DFT results

- chalcopyrite ZnGeP2: evGW0 calculated band gap 2.07 eV [experimental value: band gap 2.2 eV]
- LuSeF (Pnma): r2SCAN+rVV10 ΔHf -3.14 eV per atom